Computed values

Calculations on orthorhombic La2TiO5(001) contacted by rutile IrO2(100) with r²SCAN+rVV10 with HSE06 band edges (remark: this method failed a lab check: a barrier's change between two metals on one substrate) yield an electron barrier of 2.74 eV and a hole barrier of 2.35 eV. With r²SCAN+rVV10, we obtain for tetragonal NbAs(103)/WC-type MoP(10-11) a work of separation of 2.69 J/m², a shortest distance across of 2.47 Å and a contact potential of 0.55 eV. Calculations on I41/amd YSi2(001) on Cm InGa3N4(010) [wurtzite (11-20)] with r²SCAN+rVV10 yield a shortest distance across of 1.75 Å and an interface dipole of 0.38 eV. With r²SCAN+rVV10, we obtain for cubic NbO(110)/rhombohedral GeTe(11-20) a shortest distance across of 2.68 Å and an interface dipole of -1.57 eV. With r²SCAN with HSE06 band edges, we obtain for a film of crystalline Cu on amorphous ZrO2, interfacial oxygen 7 nm⁻² (remark: a learned potential made the glass; doubtful) a hole barrier of 2.308 eV. With r2SCAN, we obtain for the GaN/amorphous BTmO3 interface (remark: a learned potential made the glass) an insulator density of 6.220 g/cm³ and an insulator's optical permittivity of 3.060. Calculations on a film of NbOs on amorphous ZrO2 with r2SCAN (remark: a learned potential made the glass) yield a work function of the parted electrode of 3.912 eV and a unrelaxed work of separation of 3.212 J/m². Calculations on tetragonal YSi2(001)/ilmenite-type CaSnO3(0001) with r²SCAN+rVV10 yield a shortest distance across of 1.69 Å and an interface dipole of 2.21 eV. With r²SCAN+rVV10 with HSE06 band edges, we obtain for cubic Ge(111) contacted by MoSi2-type TaNi2(110) (remark: this method failed a lab check: a barrier's change between two metals on one substrate) an electron barrier of 0.63 eV and a hole barrier of 0.05 eV. With r²SCAN+rVV10, we obtain for hexagonal Ti2InN(0001)/cubic Ir(111) a work of separation of 6.52 J/m², a shortest distance across of 2.41 Å and a contact potential of -0.71 eV. Calculations on a h-YInO3(11-20)/orthorhombic HfGeTe4(010) stack with r²SCAN+rVV10 with HSE06 band edges yield a valence offset (film less substrate) of -1.90 eV and a conduction offset (film less substrate) of 1.02 eV. With r²SCAN+rVV10, we obtain for I-42d AgGaS2(103) on I-42d CuAlSe2(103), fit 2 (remark: not checked against measurements) a valence offset (film less substrate) of -0.71 eV and a conduction offset (film less substrate) of -0.66 eV. With r²SCAN+rVV10, we obtain for P63/mmc Hf(0001) on Pm-3m Ti3AlC(100) a work of separation of 3.87 J/m², a shortest distance across of 2.20 Å and a contact potential of 0.22 eV. Calculations on orthorhombic Si2N2O(010)/phosphorene, which rearranged with r²SCAN+rVV10 (remark: an idealized interface; this method failed its lab check) yield an inverse interface capacitance with relaxed ions of -1.5 m²/F and an added equivalent oxide thickness with relaxed ions of -0.5 Å. With a dielectric-dependent hybrid+SOC, we obtain for the LaSc0.5Ga0.5O3/AgNb0.5Ta0.5O3 heterojunction grown on LaSc0.5Ga0.5O3(001) (remark: this method failed a lab check: barrier for electrons) an electron barrier from the first layer into the second of -3.132 eV. Calculations on ferroelectric orthorhombic ZrO2(210)/tetragonal TiAl(101) with r²SCAN+rVV10 (remark: this method missed its lab check) yield a static permittivity of the film along the normal of 22.5. With HSE06+SOC, we obtain for the Ge/ZnTe0.3125S0.6875 heterojunction grown on Ge(110) a hole barrier from the first layer into the second of 1.170 eV, a computed first layer's gap of 0.716 eV and a computed second layer's gap of 1.955 eV. With HSE06+SOC, we obtain for the Ga0.9375In0.0625N/Ga0.4375Al0.5625N heterojunction grown on ZnO(0001) (remark: this method failed a lab check: barrier for holes) a hole barrier from the first layer into the second of 0.264 eV. Calculations on a film of W3Ni on amorphous ZrO2 with r2SCAN (remark: a learned potential made the glass; this method failed a lab check: effective work function on HfO₂) yield an effective work function of 4.113 eV. With a dielectric-dependent hybrid+SOC, we obtain for the CaTiO3/PbGe0.5Ti0.5O3 heterojunction grown on PbGe0.5Ti0.5O3(001) a hole barrier from the first layer into the second of -0.907 eV, a computed first layer's gap of 3.861 eV and a computed second layer's gap of 3.337 eV. With r²SCAN+rVV10, we obtain for Cu(001) bonded to CoSi2(110) (fluorite structure) a work of separation of 3.28 J/m², a work of adhesion (at most twice the metal's surface energy) of 3.28 J/m², a contact angle of 52 degrees and a spacing of 1.98 Å. Calculations on the GaSb0.9375As0.0625/InP heterojunction grown on InP(001) with HSE06+SOC yield an electron barrier from the first layer into the second of -0.523 eV, a hole barrier from the first layer into the second of 1.219 eV, a computed first layer's gap of 0.688 eV and a computed second layer's gap of 1.384 eV. Calculations on the Ge0.1875Si0.8125/Si heterojunction grown on Ge0.1875Si0.8125(110) with HSE06+SOC yield an electron barrier from the first layer into the second of -0.098 eV, a hole barrier from the first layer into the second of 0.114 eV, a computed first layer's gap of 1.055 eV and a computed second layer's gap of 1.071 eV. With r²SCAN+rVV10, we obtain for P-31m Ta2N(10-10) on Pca21 HfO2(100) a shortest distance across of 2.08 Å and an interface dipole of -0.33 eV. Calculations on I-42m Cu2ZnSiTe4(001) on Pna21 BiInO3(110) with r²SCAN+rVV10 with HSE06 band edges yield a valence offset (film less substrate) of 2.57 eV. Calculations on a bilayer with MoSTe on top of WSeS with r²SCAN+rVV10 with HSE06 band edges (remark: this method failed a lab check: barrier for holes) yield a hole barrier from the lower sheet into the upper of -1.084 eV. Calculations on V3Pt on Si(001) with r²SCAN with HSE06 band edges (remark: this method failed its lab check) yield an electron barrier of 0.61 eV and a hole barrier of 0.51 eV. With a dielectric-dependent hybrid+SOC, we obtain for the SrTiO3/K0.5Ag0.5Nb0.5Sb0.5O3 heterojunction grown on SrTiO3(001) a hole barrier from the first layer into the second of 0.186 eV, a computed first layer's gap of 3.447 eV and a computed second layer's gap of 4.047 eV. Calculations on the Si/amorphous Si0.9Ho0.1O1.95 interface with dielectric-dependent PBE0 (remark: a learned potential made the glass; this method failed its lab check; 4f levels left out) yield a computed insulator gap of 8.701 eV. Calculations on I-42d ZnSnP2(100) on I-42d MgGeP2(001) with r²SCAN+rVV10 yield a shortest distance across of 2.33 Å. Calculations on a WSi2/GaN(0001) stack with r2SCAN yield an interface energy of 2.27 J/m². With r²SCAN+rVV10, we obtain for tetragonal PdHg(111)/cubic ErNiSb(110) (remark: this method failed a lab check: work of separation) a work of separation of 2.27 J/m².